Simulation summary

We ran HSE06 on BaSr<sub>2</sub>(PO<sub>4</sub>)<sub>2</sub> (space group R-3m) and found that its net magnetic moment is 0.0 μB per atom.

When ordered In<sub>0.5</sub>Ga<sub>0.5</sub>Br<sub>2</sub> (space group P2/c) is calculated with DD-r2SCANH with spin-orbit coupling, the calculated band gap is 4.5 eV.

When Pb2TmSbO6 (space group C2/c) is calculated with a fit to the RPA's screening (on r2SCAN's bands), the inverse range of the screening is 1.37 Å⁻¹.

When SrAcAl (space group P63/mmc) is calculated with r2SCAN, the volume is 35 Å³ per atom.

We ran r2SCAN on chrysoberyl (BeAl<sub>2</sub>O<sub>4</sub>) and found that its shear modulus is 163 GPa and its Young's modulus is 398 GPa. Measurements on BeAl2O4 (Pnma) find a shear modulus of 160 GPa (chrysoberyl, single crystal, 298 K, isotropic average) and a Young's modulus of 446 GPa.

When ordered Tl<sub>6</sub>Mg<sub>0.75</sub>Zn<sub>0.25</sub>Cl<sub>8</sub> (space group Pm-3m) is calculated with HSEsol, the calculated band gap is 3.2 eV.

We ran r2SCAN+rVV10 on InMo<sub>3</sub>Te<sub>3</sub> (space group P6<sub>3</sub>/m) and found that its volume is 25 Å³ per atom.

When Sb<sub>2</sub>Se<sub>3</sub> (space group R-3m) is calculated with HSE06+D3, the net magnetic moment is 0.0 μB per atom.

When PbZr<sub>2</sub>O<sub>2</sub> (space group I4/mmm) is calculated with r2SCAN+rVV10, the shear modulus is 44 GPa and the Young's modulus is 118 GPa.

When BiGaSe<sub>3</sub> (space group Pm) is calculated with HSE06+D3, the net magnetic moment is 0.0 μB per atom.

We ran a hydrogen-like model (on r2SCAN's band mass) on the point defect Ga<sub>i</sub> in ordered Sc<sub>0.25</sub>Ga<sub>0.75</sub>N (space group Cm) (remark: a hydrogen-like estimate) and found that its defect's donor level, below the conduction-band bottom is 0.03 eV.

We ran r2SCAN on CaCu<sub>4</sub>Al<sub>6</sub> (space group P-6m2) and found that its root-mean-square Fermi velocity is 7.07 10⁵ m/s, its plasma frequency along a is 4.06 eV, its plasma frequency along b is 4.06 eV and its plasma frequency along c is 5.81 eV.